First-principles data

rhombohedral GaSeBr4Cl3 (R3m)
functional: r2SCAN+D4
density: 3.04 g/cm³
energy above competing phases: 58 meV/atom

orthorhombic Na2PtP (Cmcm)
functional: PBEsol
density: 5.67 g/cm³
states at Fermi level: 0.62 per eV per atom

rhombohedral CaHgO2 (R-3m)
functional: r2SCAN
density: 6.55 g/cm³
energy above competing phases: -106 meV/atom

hexagonal Zr2CuP2 (P6_3/mmc)
functional: PBEsol
density: 6.38 g/cm³
states at Fermi level: 0.44 per eV per atom

rhombohedral LiAgNb2O6 (R3)
functional: r2SCAN+rVV10
density: 5.73 g/cm³
energy above competing phases: 26 meV/atom
cohesive energy: 5.99 eV/atom

tetragonal YSb2Te (P4/nmm)
functional: r2SCAN+rVV10
density: 6.64 g/cm³
energy above competing phases: 159 meV/atom
cohesive energy: 3.94 eV/atom
states at Fermi level: 0.58 per eV per atom

cubic MgCu (Pm-3m)
functional: r2SCAN
density: 4.79 g/cm³
states at Fermi level: 0.278 per eV per atom

LaAu2In2 (I4/mmm)
functional: PBEsol
density: 10.82 g/cm³
states at Fermi level: 0.52 per eV per atom

trigonal ZrGe2O6 (P-31m)
functional: r2SCAN+rVV10
density: 5.91 g/cm³
energy above competing phases: 41 meV/atom
cohesive energy: 5.98 eV/atom

Pt3HgTl2 (P6/mmm)
functional: r2SCAN
density: 15.32 g/cm³
energy above competing phases: 16 meV/atom
cohesive energy: 3.74 eV/atom
states at Fermi level: 0.417 per eV per atom

Pt4SeS3 (P-4m2)
functional: r2SCAN
density: 10.23 g/cm³
energy above competing phases: 10 meV/atom

trigonal TlOH (P-3m1)
functional: vdW-DF-cx
density: 7.14 g/cm³
experiment: TlOH (phase not stated): density 7.44 g/cm³ (298 K)

orthorhombic LiSr2AlSi2 (Pmc2_1)
functional: r2SCAN
density: 3.11 g/cm³
energy above competing phases: 38 meV/atom
cohesive energy: 3.47 eV/atom
states at Fermi level: 0.03 per eV per atom

Tl2ZnCl4 (P21/c)
functional: r2SCAN+rVV10
density: 5.27 g/cm³
energy above competing phases: -1 meV/atom
cohesive energy: 3.00 eV/atom

LuThRh8B8 (P-4m2)
functional: r2SCAN
density: 10.33 g/cm³
energy above competing phases: 39 meV/atom
cohesive energy: 6.36 eV/atom
states at Fermi level: 0.39 per eV per atom

hexagonal LiSnP (P6_3mc)
functional: r2SCAN
density: 3.84 g/cm³
energy above competing phases: 45 meV/atom
cohesive energy: 3.10 eV/atom